Simulation summary

* cadmoselite (CdSe), (11-20) biaxial strain, ε = -0.5%: r²SCAN unit-cell edge length a 4.333 Å, lattice parameter c 7.049 Å, density 5.516 g/cc, average nearest-neighbor distance 2.652 Å, shortest Se nearest-neighbour distance 2.652 Å, maximum distance from Se to its first-shell neighbors 2.658 Å; vs experimental value: unstrained CdSe (cadmoselite (β), P63mc): density = 5.6 g/cm³; unstrained CdSe (wurtzite, P63mc): a = 4.298, c = 7.002 Å (298 K, X-ray diffraction)
* CdGa4Sb4Te (R3m): r²SCAN density 5.569 g/cc, average nearest-neighbor distance 2.673 Å, unit-cell edge length a 4.374 Å, lattice parameter c 54.31 Å, avg. NN distance at the Sb site (4 neighbors) 2.674 Å